First-principles data

Formula & Space group & Case & Functional & Remark & Result \\
\hline
one boron atom on suspended defect-free monolayer 1H-WS$_{2}$ & - & - & RPBE-D3(0) on r²SCAN+rVV10 geometries & r2SCAN+rVV10 missed the one such barrier measured; bonds of the sheet break open; only between two bound sites, not for getting free; partly strain, at r2SCAN+rVV10's lattice constant & sheet-crossing barrier E$_{b}$ referenced to the landing site 0.56 eV \\
otherwise H-covered AlN(0001) & - & reaction N2H4(g) + C2H5* → N2H3* + C2H6(g) (exchange with a surface group; the molecule's H atom bonds to the surface group's C atom, and the rest of the molecule stays on the surface) at a surface Al atom, H on three top atoms in four, a neighbouring Al bears H, 1.00 nm² cell & HSE06-D3(BJ)//r²SCAN+rVV10 & its k-points omit Γ, so the gap may be too wide; the surface rearranged as it relaxed & theoretical band gap of the thin slab before the reaction step (surface states included) 4.79 eV; slab HOMO energy vs. vacuum before reaction -7.87 eV; E$_{LUMO}$ of the slab vs. vacuum (before the step) -3.08 eV; theoretical thin-slab band gap including surface states at the transition state 4.21 eV; theoretical band gap of the thin slab after the reaction step (surface states included, any gas-phase product removed) 4.43 eV; energy of the slab's highest occupied state with respect to vacuum after reaction and desorption of any gaseous byproduct -7.13 eV \\
baddeleyite (ZrO$_{2}$) & - & Ni incorporated on the Zr sublattice (Ni$_\text{Zr}$), total magnetic moment 1 μB for q = -1 and 2 μB for q = -2 & DFT (r2SCAN) & such barriers missed their lab check, and real ones can be far lower & classical barrier for electron capture at charge state -1 (configuration-coordinate diagram) 0.84 eV; non-radiative electron-capture barrier by Marcus theory, starting from charge state -1 0.98 eV \\
Cu-for-Mo substitution at the commensurate tetragonal MoSi$_{2}$(110)/bcc Ta(110) interface & - & A = 1.06 nm² per solute, coincidence lattice of 3:7 surface meshes, azimuthal rotation 24.7°, Ta strained by 1.4% and -3.1% & DFT (r2SCAN) & not checked against measurements; an idealized interface, with no sites tried inside the Ta; the conductor would break within itself first & fracture-surface segregation energy of a substitutional solute relative to bulk MoSi$_{2}$, solute on the MoSi$_{2}$ side (negative if bound) -3.10 eV \\
BP & F-43m & P_B at the P core of the 30° Shockley partial dislocation, Burgers vector 1/6⟨112⟩, line along ⟨110⟩, glide plane (111), core structure: glide set, with its core atoms paired along the line, one defect per 12.8 Å of line & HSE06 on r²SCAN geometries & the same calculation in r2SCAN missed its lab check in Si & dislocation binding energy with the Fermi level at the middle of the band gap, positive if attractive, defect charge +2 in the bulk and 0 at the dislocation core 0.85 eV; segregation energy to the dislocation for charge state +1, sign chosen so that positive means attraction 0.93 eV; segregation energy to the dislocation for charge state 0, sign chosen so that positive means attraction 1.79 eV \\
lone Sn adatom at a step of Mo(110) whose edge runs along a close-packed row & - & - & DFT (PBEsol) & the same calculation in r2SCAN+rVV10 missed its lab check on barriers & activation energy for adatom hopping on the upper terrace 0.434 eV; hop barrier for an adatom attached at the step's foot, moving along the step 0.386 eV; step-descent barrier by hopping, from the upper step edge 0.856 eV; saddle-point energy for hopping down the step relative to the terrace-diffusion saddle point 0.644 eV; activation energy for step descent via the exchange mechanism, starting at the upper edge 1.012 eV; excess energy of the exchange-descent transition state over the terrace-diffusion transition state 0.801 eV \\
Si3≡C• dangling bond near the SiO$_{2}$/4H-SiC polar-face interfaces, model 4 & - & 0.9 Å deep in 4H-SiC, interface 2, C-face (000-1) 4H-SiC/SiO$_{2}$ & hybrid DFT (HSE06) & one site in one model; one charge is only metastable; this method failed its lab check & ε(+1/0) − E$_{VBM}$, 4H-SiC -0.22 eV \\
gaseous CoCp(N2) & - & name: (cyclopentadienyl)(dinitrogen)cobalt & binary-encounter-Bethe (BEB) theory on G0W0 levels//ωB97X-D3(BJ) & not checked against measurements & total electron-impact ionization cross section at 50 eV 17.8 Å²; total electron-impact ionization cross section at 70 eV 19.2 Å²; total electron-impact ionization cross section at 100 eV 19.3 Å²; total electron-impact ionization cross section at 200 eV 16.2 Å²; total electron-impact ionization cross section at 500 eV 10.2 Å²; total electron-impact ionization cross section at 1000 eV 6.34 Å² \\
wurtzite ZnO(0001) with a bridging hydroxyl coverage of 5.6 OH/nm² & - & reaction O-H* + Zn(iPr)2 → O-Zn(iPr)* + C3H8 (first ligand exchange), 1.08 nm² supercell & r²SCAN+rVV10 & the polar slab has an unscreened field & ZPE correction to the activation barrier, relative to the adsorbed state -0.11 eV; zero-point vibrational energy (ZPVE) correction to the TS energy, relative to the separated reactants -0.12 eV; zero-point correction to E$_{ads}$ before reaction -0.01 eV; ΔZPE of reaction (separated reactants → separated products) 0.02 eV \\
KTaO3 & Pm-3m & cubic perovskite structure, in tension along [111], other stresses relaxed & DFT (r2SCAN) & run without spin, though a magnetic state lies lower at the highest stress; past the first instability in r2SCAN & energy relative to the unstrained structure at 15% tensile strain 216.2 meV atom⁻¹; energy relative to the unstrained structure at 17.5% tensile strain 288.5 meV atom⁻¹; energy relative to the unstrained structure at 20% tensile strain 369.3 meV atom⁻¹; energy relative to the unstrained structure at 22.5% tensile strain 458.2 meV atom⁻¹; energy relative to the unstrained structure at 25% tensile strain 554.3 meV atom⁻¹; energy relative to the unstrained structure at 27.5% tensile strain 657.3 meV atom⁻¹ \\
otherwise hydrogen-terminated Si(110) surface & - & reaction SnH3* + H* → SnH2* + H2(g) (elimination from an adsorbed fragment; the group's H leaves with the other site's H) at two bonded surface atoms (Ge-SnH3 and Ge-H), cell area 1.25 nm² & rev-vdW-DF2//r²SCAN+rVV10 & not checked against measurements; the path's product lies well above the lowest & reaction energy to the separated products 1.12 eV; surface reaction energy before desorption of the gaseous product 1.04 eV; energy required to desorb the gaseous product 0.08 eV \\
V$_{2}$N & P-31m & Os incorporated on the N sublattice (Os$_\text{N}$), most favorable crystallographically distinct site & RPBE on r²SCAN geometries & not checked against measurements & solution energy of Os relative to bulk Os and N$_{2}$ 6.30 eV \\
non-crystalline In-Ga oxide of metal composition In:Ga = 1:5 & - & Ga atom (bonded to 4 O at 1.78 to 1.95 Å), quenched, defect-free, sample ID 6 & r²SCAN with semicore states & such values missed their lab check; a learned potential made the glass & ⁷¹Ga quadrupole coupling C_Q (eQV_zz/h) 23.3 MHz \\
ZrSi$_{2}$ & Cmcm & C bound to the Si vacancy, minimum-energy site among the crystallographically distinct Si positions & r²SCAN+rVV10 on rescaled r²SCAN geometries & not checked against measurements & base-10 logarithm of the number of vacancies per host atom needed to bind half of the carbon atoms at 100 °C -23.9; base-10 logarithm of the number of vacancies per host atom needed to bind half of the carbon atoms at 400 °C -13.8; base-10 logarithm of the number of vacancies per host atom needed to bind half of the carbon atoms at 800 °C -9.0 \\
zinc-blende CdTe & F-43m & interstitial Te, net spin 1 μB at charge +1 and 0 μB at charge 0 & HISS & from an extrapolated curve; such barriers missed their lab check, and real ones can be far lower & classical hole-capture energy barrier from the crossing of the configuration-coordinate curves, initial charge 0 0.03 eV \\
H-covered Ge(111) with one adatom bound to each topmost Ge & - & etch step (*Ge)GeF3 → *GeF + GeF2(g) (GeF2 leaving; once the site has reacted with 2 HF), cell area 1.25 nm² & r²SCAN+rVV10 & this method missed its lab check on desorption; may include the relief of strain in an etched pit & reaction energy to separated products 1.07 eV \\